Simulation summary

When AgZn2GaS4 (Fmm2) is calculated with N12-SX, the computed band gap is 2.77 eV.
When Au2CuSn4 (C2/m) (biaxially strained by +4.5% in the (010) plane, cell otherwise fixed) is calculated with DFT (r2SCAN), the mean distance to the nearest neighbour is 2.788 Å and the longest distance from Cu to its first shell of neighbours is 2.816 Å.
When Au7Li (I4/mmm) (on the lattice of Au7Cu) is calculated with DFT (PBEsol), the computed band gap is 0.00 eV.
When Nb3WTi2C6 (P-3m1) is calculated with DFT (PBEsol), the bulk modulus is 312 GPa.
When Rb2InBiI6 (Fm-3m) is calculated with MGGAC, the median energy of the optical transitions is 2.547 eV.
When MoN (Pnma) (-0.8% axial strain in the [001] direction) is calculated with MGGAC, the density of states within about 0.2 eV of the Fermi level is 0.365 states/eV per atom.
We ran DFT-LDA on IrCo2Cu2Al (Imm2) and found that its density of states within about 0.2 eV of the Fermi level is 1.154 states/eV per atom, its spin polarisation near the Fermi level is -47.75 % and its largest spin moment on one atom is 1.020 μB.
When TiNb2 (Cmcm) (biaxial ε∥ = -1%, (100) plane) is calculated with DFT (r2SCAN), the longest distance from Ti to its first shell of neighbours is 3.382 Å and the strain normal to the (100) plane is 1.190 %.
When K2CaPbI6 (Fm-3m) (using the K2CaPbBr6 cell parameters) is calculated with DSH, the onset of strong absorption (10 per μm) is 4.752 eV, the reflectance at 589 nm is 12.13 %, the refractive index at 589 nm is 2.069, the extinction coefficient at 589 nm is 0.000, the refractive index at 193 nm is 2.297 and the extinction coefficient at 193 nm is 1.056.
When Li3SbS3 (R-3) (biaxial ε∥ = +1%, (0001) plane) is calculated with DFT (PBEsol), the volume is 20.0 Å³/atom.
When Ni2AuIn (P42/mmc) is calculated with DFT (r2SCAN), the volume is 14.4 Å³/atom.
We ran r2SCANh on Sr2CrTaO6 (P4/mcc) (remark: not the ground state; doubtful: it includes the strain energy of another functional's geometry) and found that its energy relative to the I4/m order is 35.67 meV/atom.